[DFT (r2SCAN)] ZrTa5C6 [P-3m1]: DOS within ~0.4 eV of E_F = 0.285 states/eV per atom
[DFT (r2SCAN)] C2Ge7Si3 [P3m1]: DOS within ~0.4 eV of E_F = 0.110 states/eV per atom
[r²SCAN+D3(BJ)] SrAu2AgZn2 [C2/m]: DOS within ~0.4 eV of E_F = 0.338 states/eV per atom
[hybrid DFT (HSE06)] TaPd2Al [Cmmm]: DOS within ~0.4 eV of E_F = 0.473 states/eV per atom, maximum zone-centre phonon frequency ω_max of the modelled cell = 326.3 cm-1
[LAK] TaNb2Au6 [R-3m]: DOS within ~0.4 eV of E_F = 0.321 states/eV per atom
[DFT (LDA)] LaTaNbRu3 [I4/mmm]: DOS within ~0.4 eV of E_F = 0.658 states/eV per atom
[optB88-vdW] Nb2W [C2/m]: DOS within ~0.4 eV of E_F = 0.930 states/eV per atom
[DFT (LDA)] TaNbPt2S6Se2 [Cm], biaxial ε_∥ = -3%, (001) plane: DOS within ~0.4 eV of E_F = 0.401 states/eV per atom
[optB86b-vdW] Pt5S3Se5Te2 [P3m1]: DOS within ~0.4 eV of E_F = 0.310 states/eV per atom
[mBEEF] Mo6AlGe [Pm-3]: DOS within ~0.4 eV of E_F = 0.448 states/eV per atom
[r²SCAN+D3(BJ)+SOC] ZrSi [P21/m]: DOS within ~0.4 eV of E_F = 0.313 states/eV per atom
[DFT-PBEsol] La4Ga2Si5Ge [C2]: DOS within ~0.4 eV of E_F = 0.423 states/eV per atom, maximum zone-centre phonon frequency ω_max of the modelled cell = 419.9 cm-1, mixing energy relative to La2GaSi3 and La2GaGe3 in the Imm2 structure = 1.944 meV/atom